First-principles data

revTPSS gives Al<sub>3</sub>InSb<sub>2</sub>P<sub>2</sub> (P3m1, trigonal) ([1-100] axis strained uniaxially by +1%) an energy relative to the unstrained cell of 0.635 meV/atom and a uniaxial stress, positive in tension of 0.854 GPa.
PET-OMat-S (machine-learned potential) predicts that Zn5S3SeTe (R3m) has a volume of 22.6 Å³/atom.
DFT-PBEsol predicts that Ga<sub>4</sub>NiMn<sub>3</sub>Lu<sub>2</sub> (C222, orthorhombic) (remark: not the ground state) has a density of 8.889 g/cm³, a mean distance to the nearest neighbour of 2.528 Å, a lattice constant a of 5.405 Å, a lattice constant b of 10.90 Å, a lattice constant c of 5.405 Å and a mean distance from the Ga site to its 5 nearest neighbours of 2.432 Å.
rev-vdW-DF2 gives ZnPt<sub>2</sub>Rh (Cmmm, orthorhombic) (remark: without LO-TO splitting) a top optical phonon of 227 cm-1.
PET-OMat-S (machine-learned potential) gives cubic perovskite MoBaO<sub>3</sub> ([001] axis strained uniaxially by +0.5%) a volume of 14.2 Å³/atom.
MACE-MPA-0 (machine-learned potential) gives AlHfSe (P4/nmm, tetragonal) a lowest optical phonon at the zone centre (negative if imaginary) of 72.35 cm⁻¹.
PET-OMAD-S (machine-learned potential) predicts that Ga<sub>4</sub>CdP<sub>4</sub>S (R3m, rhombohedral) has an energy of formation of -0.43 eV/atom.
DFT-HSE06 predicts that HfTi2SiO8 (Cmm2) has a volume of 10.2 Å³/atom.
DFT-HSE06 predicts that InGaAl4P6 (P3m1) (-3% biaxial strain in the (0001) plane, other dimensions held) has a calculated smallest direct gap of 2.644 eV.
DFT-r2SCAN gives SnTi<sub>2</sub>ZrS<sub>8</sub> (P2/m, monoclinic) a calculated band gap of 0.24 eV.
DFT-PBEsol gives CuBaGe<sub>3</sub> (I4mm, tetragonal) a volume of 20.5 Å³/atom.
PBEsol+DMFT gives Pb<sub>2</sub>AuNi (P-3m1, trigonal) ((10-10) in-plane biaxial strain of -2.4%) a largest lasting moment of a d shell in the paramagnet of 0.098 μB, a largest instantaneous moment of a d shell of 0.971 μB and a mass enhancement of the quasiparticles of 1.201.
GW (G0W0 from PBEsol) gives Pb<sub>2</sub>Sn<sub>2</sub>S<sub>2</sub>TeSe (Pm, monoclinic) ([100] axis strained uniaxially by +2.4%) a calculated band gap of 0.90 eV.
DFT-HSE06 gives Ga<sub>3</sub>IrLa (Fmm2, orthorhombic) a calculated band gap of 0.00 eV.
LDA+U predicts that PtPd<sub>2</sub>MnO<sub>6</sub> (Cmmm, orthorhombic) ((001) in-plane biaxial strain of -0.75%) has a density of states within about 0.2 eV of the Fermi level of 0.350 states/eV per atom, a spin polarisation near the Fermi level of -0.79 % and a largest spin moment on one atom of 4.460 μB.
r2SCAN+D3(BJ) gives InBiO4 (Cmmm) (+1.5% biaxial strain in the (001) plane, other dimensions held) an energy relative to the unstrained cell of 5.963 meV/atom and a mean in-plane stress, positive in tension of 4.620 GPa.